Computed values

compound, space group, system, theory, magnetic moment on the Mn atom [μ_B]
W, Im-3m, "solute Mn on the (110) surface, unreconstructed, with the step along [1-11], on the vicinal (5 4 -1) surface with terraces 11.6 Å wide, one Mn per 8.2 Å of step, with Mn attached to the step as an adatom", RPBE on rescaled PBEsol geometries, 3.5
hexagonal Ru, "P6_3/mmc, No. 194", "Mn solute atom at the (0001) surface, close-packed A step with fourfold microfacet, stepped (01-19) without reconstruction (A and B steps alternate, average terrace width 10.5 Å), substitutional Mn_Ru in the topmost layer at the terrace center, 8.1 Å of step per Mn", GGA-PBEsol, 3.1